Calculated properties

Compound	Symmetry	System	Functional	Remark	Result
Sc5Rh4Sn	P4/mmm	neutral Rh-on-Sc antisite (site 3 of 3), 40-atom cell	DFT (PBEsol)	-	mean density of states in a window of roughly ±0.4 eV centred on E_F 0.475 states/eV per atom
Sc₂C (discandium carbide)	P-3m1	Ta atom occupying a Sc lattice site, 1 out of 18	vdW-DF-cx	-	mean density of states in a window of roughly ±0.4 eV centred on E_F 0.856 states/eV per atom
Al2 Sc1 Si2	P-3m1	(0001)-oriented surface, 18.5 Å thick	EV93	-	vacuum work function 3.81 eV
Pb3 S3 Se2 Sn2	I4mm	-	r²SCAN+rVV10	-	volume 26.7 Å³ per atom
Co3 Hf1 Zr2	P-3m1	-	SevenNet-l3i5 (machine-learned potential)	-	volume 16.1 Å³ per atom
L12 TiRh₃	-	Hf atom occupying a Ti lattice site, 1 out of 8	DFT (r2SCAN)	-	energy of substitution -0.31 eV
Cd1 Se1 Sn5 Te5	Cm	-	DFT (r2SCAN)	-	volume 31.4 Å³ per atom
C2 N1 Zr6	P4₂/mnm	(110)-oriented surface, 7.7 Å thick	PET-OMAD-S (machine-learned potential)	-	γ_surf 1.97 J/m²
CaV2O5	P21/m	Li substituting for Ca, 1 in 4	BLYP	doubtful	total spin moment m_s of the cell 0.005 Bohr magnetons; highest spin magnetic moment among all atomic sites 0.911 Bohr magnetons
Al3 As5 Ga1 In1	Cm	(010)-oriented surface, 4.1 Å thick	DFT (r2SCAN)	-	γ_surf 0.61 J/m²
Ni3 Pt1	R-3m	(10-10)-oriented surface, 4.5 Å thick	BEEF-vdW	-	magnetic moment per atom 0.65 μB/atom
Ga1 Ni7 P2	I4/mmm	-	WC	doubtful: it includes the strain energy of another functional's geometry	enthalpy of formation -0.46 eV per atom
As1 Mg2 Sb3	Cmc2₁	-	TASK	-	E_onset (α = 10 μm⁻¹) 1.110 eV; reflectance at 589 nm 26.35 %; RI at 589 nm 2.647; optical constant k at λ = 589 nm 1.037; RI at 193 nm 1.775; optical constant k at λ = 193 nm 2.099
pyrite-type GeN2	Pa-3	Si substituting for N, 1 in 16	DFT (r2SCAN)	-	calculated largest spacing between adjacent energy levels near the Fermi level 1.328 eV; calculated gap between the highest occupied and lowest unoccupied levels 0.000 eV
Ti3 W2 Zn1	-	(110)-cut slab, thickness ~9 Å, Hf replacing the outermost Ti atoms	DFT (PBEsol)	-	average nearest-neighbor distance ⟨d_NN⟩ 2.661 Å; geometric thickness (center to center of the outermost atoms) 7.099 Å; distance from a substituted site to the nearest host atom in the film 2.718 Å
FeIr2Rh	Pmm2	(110) surface, 8.7 Å film	rev-vdW-DF2	not the ground state; doubtful: it includes the strain energy of another functional's geometry	γ_surf 2.53 J/m²
C1 Se2 Ta1 V1	-	Br atom occupying a Se lattice site (next to 3 Ta) in a sheet, 25% Br substitution	DFT (r2SCAN)	doubtful	vacuum work function 4.24 eV
Al1 Cu1 Ni1	Cmcm	(001)-oriented surface, 3.8 Å thick	DFT (LDA)	doubtful: it includes the strain energy of another functional's geometry	γ_surf 2.26 J/m²
Hf1 N2 Zr3	P-3m1	-	SOGGA	-	mean density of states in a window of roughly ±0.4 eV centred on E_F 0.746 states/eV per atom
BaAgAlH6	F-43m	(110) surface, 8.1 Å film	DFT (PBEsol)	-	VBM depth below vacuum 4.65 eV
Pt1 S2 Sn1 Te2	P-1	-	DFT (LDA)	-	mixing enthalpy with respect to C2/m SnPtTe₄ and C2/m SnPtS₄ 41.57 meV per atom
Bi2 Ga1 Hf3 Zr3	P-62m	-	DFT (LDA)	-	enthalpy of formation -0.44 eV per atom
Cl1 Ga4 La3	I4/mcm	Al atom occupying a Ga lattice site, 1 out of 16	DFT (PBEsol)	-	energy of substitution 0.42 eV
Ni2SiO4	Fd-3m	Cd substituting for Ni, 1 in 8	DFT (PBEsol)	-	energy of substitution -0.20 eV